crystal & symmetry & case & theory & remark & formation energy [eV] \\
\hline
Hf2Nb2CN3 & P2/m & neutral C vacancy, 32-atom cell, from the pure elements & r2SCAN+SOC & doubtful: it includes the strain energy of another functional's geometry & 1.53 \\
Ti6CuZn & P4/mmm & neutral Ti-on-Cu antisite, 32-atom cell, from the pure elements & PET-OMAD-S (machine-learned potential) & - & 0.34 \\
orthorhombic CaZn & Cmcm & neutral H in an interstitial position, calcium-rich, 24 atoms/cell & hybrid DFT (HSE06) & doubtful: it includes the strain energy of another functional's geometry & -0.31 \\
trigonal Al₃N₂As & P3m1 & neutral vacant As site (site 2 of 2), 48-atom simulation cell, with respect to the elemental phases & r2SCAN+SOC & doubtful: it includes the strain energy of another functional's geometry & -0.29 \\
cubic ScHf₆N₈ & Fm3̄m & neutral B in an interstitial position, 60-atom simulation cell, with respect to the elemental phases & PET-OMAD-S (machine-learned potential) & - & 0.81 \\
orthorhombic Pd₅Au₂Ag & Pbam & neutral vacant Pd site (site 3 of 3), 32-atom simulation cell, with respect to the elemental phases & DFT (r2SCAN) & - & 1.13 \\
C1b NiMnSb & - & neutral Sb self-interstitial, 24-atom simulation cell, with respect to the elemental phases & DFT (PBEsol) & - & 2.07 \\
orthorhombic TaMoSe₃Te & Pmm2 & neutral vacant Te site, 24-atom simulation cell, with respect to the elemental phases & DFT (r2SCAN) & doubtful: it includes the strain energy of another functional's geometry & 2.04 \\
trigonal ZrRh₃Zn₂ & P3̄m1 & neutral vacant Zn site (site 1 of 3), 36-atom simulation cell, with respect to the elemental phases & DFT (r2SCAN) & - & 2.65 \\
SrLa2HfO6 & R3 & neutral Sr vacancy, 40-atom cell, from the pure elements & r2SCAN+rVV10 & - & 9.34 \\
La5Rh2Au & Fmmm & neutral Rh vacancy (site 1 of 2), 32-atom cell, from the pure elements & DFT (PBEsol) & - & 2.17 \\
tetragonal Mg₂TiRh₄In & P4/mmm & neutral vacant Rh site, 32-atom simulation cell, with respect to the elemental phases & r2SCAN+D3(BJ) & - & 2.13 \\